DFT results

compound	space group	system	theory	remark	result	observed
GeS3Sn	R-3	-	evGW@r2SCAN	-	calculated bandgap energy 1.01 eV	GeS3Sn (monoclinic): band gap = 2.23 eV
MgO3Ti	C2/m	-	HSE06	-	calculated bandgap energy 5.26 eV	MgO3Ti (R-3): band gap = 3.7 eV (298 K)
CsInSe	Cmcm	-	PBEsol	-	mass density 5.116 g cm⁻³; mean nearest-neighbour distance 3.017 Å; a-axis length 4.131 Å; b-axis length 18.80 Å; lattice parameter c 5.461 Å; ⟨d_NN⟩ (Cs site, 14-fold coordination) 3.961 Å	-
RhSr2Zn	Amm2	-	LDA	-	volume 25.3 Å^3/atom	-
IrNiScY	F-43m	-	r²SCAN	-	electron-phonon resistivity at 300 K 8.3 μΩ-cm	-
Ni2ReTi3	P4/mmm	-	MACE-MPA-0 (machine-learned potential)	-	Voigt–Reuss–Hill shear modulus 51.90 GPa; E_Hill 139.8 GPa; C11 256.5 GPa; C12 141.8 GPa; C13 109.8 GPa; C33 174.4 GPa	-
Be2P4SiSn	I-4	biaxially strained by +3% in the (001) plane, cell otherwise fixed	r²SCAN	-	calculated min. direct gap 1.623 eV	-
BiNa2Se2Te2Y	P2/m	-	DD-PBE0	-	calculated bandgap energy 2.27 eV	-
K2PtSe2	Immm	-	LDA	-	volume 25.0 Å^3/atom	-
Ca2GaIO6	R3	-	LC-ωPBE	-	incompressibility 60 GPa	-
As4IrNiRu2Sr2	C222	(010) plane strained biaxially by -2.4%	r²SCAN	-	N(E) within ~0.2 eV of E_F 0.473 states/eV per atom; elastic strain energy 11.51 meV per atom; mean in-plane normal stress in the tension-positive convention -4.058 GPa	-
Hg8S7Se	P3m1	-	PET-MAD-S 1.6 (machine-learned potential)	-	Voigt–Reuss–Hill shear modulus 12.50 GPa; E_Hill 34.76 GPa; C11 70.60 GPa; C12 47.33 GPa; C13 39.09 GPa; C33 82.53 GPa	-
TiCu2Al	P4/mmm	-	SG4	-	N(E) within ~0.2 eV of E_F 0.830 states/eV per atom; average electron speed at the Fermi level 3.366 10⁵ m/s	-
GeLaNi2	R-3m	-	rev-vdW-DF2	doubtful: the average over energy may be far from the value at the Fermi level itself, and can even change the other way	N(E) within ~0.2 eV of E_F 0.731 states/eV per atom	-
Ba3InO	Pm-3m	-	PBEsol	-	volume 31.8 Å^3/atom	-
RuAl5	P2/m	-	PBEsol	-	θ_D from elastic constants 503.5 K	-
Y2NiSi	Amm2	-	r²SCAN	without LO-TO splitting	maximum zone-center phonon frequency (no LO-TO splitting) 297 cm-1	-
AlBIn2NP3	Cm	-	r²SCAN	-	mean shortest distance from Al to any other atom 1.899 Å; mean shortest distance from In to any other atom 2.394 Å	-
CSi7	P-4m2	(110) plane strained biaxially by -2.4%	LAK	-	volume 17.1 Å^3/atom	-
Ca2N3Nb	C2/c	-	HSE06	-	calculated min. direct gap 2.597 eV	-
CdMgS2	Pmn21	uniaxial strain ε = +1.2% along [001]	r2SCAN+D3(BJ)-ATM	-	volume 23.7 Å^3/atom	-
CaO3	Aea2	biaxially strained by +1.5% in the (001) plane, cell otherwise fixed	PBE0	-	calculated min. direct gap 5.349 eV	-
Gd3In3Pd2Rh4	Imm2	-	PBEsol+U	-	N(E) within ~0.4 eV of E_F 0.560 states/eV per atom; spin polarization around the Fermi energy 4.72 %; largest atomic spin magnetic moment 6.921 μB	-
Ag2Cu2Te4Ti	I-42m	-	r2SCAN+SOC	-	calculated bandgap energy 1.08 eV	-